First-principles data

* orthorhombic copper disulfide [No. 58]: r2SCAN formation energy per atom -0.19 eV per atom
* M'-fergusonite holmium tantalate: a search for surface states (r²SCAN) (remark: 4f levels left out) calculated extension of empty surface states into the gap from the conduction band edge 0.00 eV, calculated energy by which filled surface states extend into the bandgap 0.02 eV, calculated energy range of the band gap covered by surface states 0.02 eV